DFT results

1. Nd3SbO7 (Cmcm): r²SCAN nearest neighbours (Sb–O) 1.98 Å, nearest neighbours (Nd–O) 2.31 Å
2. Ga7Au3La (R-3c): r²SCAN nearest neighbours (Au–Ga) 2.58 Å, nearest neighbours (La–Ga) 3.28 Å
3. C11H11BrO2 (P-1): r2SCAN+rVV10 nearest neighbours (C–H) 1.08 Å, nearest neighbours (C–O) 1.22 Å, nearest neighbours (C–C) 1.34 Å, nearest neighbours (C–Br) 2.00 Å
4. In4PtPd3 (R-3m): r²SCAN nearest neighbours (Pd–In) 2.79 Å, nearest neighbours (Pt–In) 2.83 Å
5. MnSrKCl5 (C2/c): r2SCAN+U+rVV10 nearest neighbours (Mn–Cl) 2.37 Å, nearest neighbours (Sr–Cl) 2.78 Å, nearest neighbours (K–Cl) 3.03 Å
6. U2PaK3As6 (C2/m): r2SCAN+rVV10 nearest neighbours (U–As) 2.83 Å, nearest neighbours (Pa–As) 2.85 Å, nearest neighbours (K–As) 3.37 Å
7. ZnPd2Mg2 (Immm): r²SCAN nearest neighbours (Pd–Zn) 2.50 Å, nearest neighbours (Mg–Pd) 2.72 Å
8. C4H8ClN3O (P21/c): r2SCAN+rVV10 nearest neighbours (H–N) 1.02 Å, nearest neighbours (C–H) 1.09 Å, nearest neighbours (C–O) 1.21 Å, nearest neighbours (C–N) 1.31 Å, nearest neighbours (H–Cl) 2.14 Å
9. PaEuSr2O6 (C2/m): r²SCAN nearest neighbours (Pa–O) 2.18 Å, nearest neighbours (Eu–O) 2.29 Å, nearest neighbours (Sr–O) 2.49 Å
10. Sn5Nb6 (Immm): r²SCAN nearest neighbours (Nb–Nb) 2.72 Å, nearest neighbours (Sn–Sn) 2.77 Å, nearest neighbours (Nb–Sn) 2.82 Å
11. MoW4 (I4/m): r²SCAN nearest neighbours (W–Mo) 2.74 Å
12. Y6AsTe2Se3 (C2/m): r2SCAN+rVV10 nearest neighbours (Y–As) 2.83 Å, nearest neighbours (Y–Se) 2.83 Å, nearest neighbours (Y–Te) 3.08 Å
13. ZnRu5Y2B2 (P4/mbm): r²SCAN nearest neighbours (Ru–B) 2.22 Å, nearest neighbours (Ru–Zn) 2.67 Å, nearest neighbours (Y–B) 2.69 Å
14. LaMgRh (Pnma): r²SCAN nearest neighbours (Mg–Rh) 2.78 Å, nearest neighbours (La–Rh) 2.98 Å
15. Sc4CNS2 (P-3m1): r²SCAN nearest neighbours (Sc–N) 2.30 Å, nearest neighbours (Sc–C) 2.31 Å, nearest neighbours (Sc–S) 2.60 Å
16. Ga2Ta5C3 (R-3m): r²SCAN nearest neighbours (Ta–C) 2.17 Å, nearest neighbours (Ta–Ga) 2.81 Å
17. K2SeF6 (P-3m1): r²SCAN nearest neighbours (Se–F) 1.95 Å, nearest neighbours (K–F) 2.80 Å
18. AuCuBa4 (P21/c): r²SCAN nearest neighbours (Ba–Cu) 3.25 Å, nearest neighbours (Ba–Au) 3.28 Å
19. Ce2KS4 (Pnma): r2SCAN+rVV10 nearest neighbours (Ce–S) 2.74 Å, nearest neighbours (K–S) 3.24 Å
20. Y2PdAuAl4 (Amm2): r²SCAN nearest neighbours (Pd–Al) 2.59 Å, nearest neighbours (Au–Al) 2.63 Å, nearest neighbours (Y–Pd) 2.90 Å, nearest neighbours (Y–Au) 2.93 Å
21. LiNiPaS3 (P21/m): r²SCAN nearest neighbours (Ni–S) 2.23 Å, nearest neighbours (Li–S) 2.51 Å, nearest neighbours (Pa–S) 2.71 Å
22. C-type aluminum metaphosphate: r²SCAN nearest neighbours (P–O) 1.48 Å, nearest neighbours (Al–O) 1.85 Å
23. RuIr5B4 (C2/m): r²SCAN nearest neighbours (Ir–B) 2.07 Å, nearest neighbours (Ru–B) 2.21 Å
24. CuPtSc2 (Fm-3m): r²SCAN nearest neighbours (Sc–Cu) 2.82 Å, nearest neighbours (Sc–Pt) 2.82 Å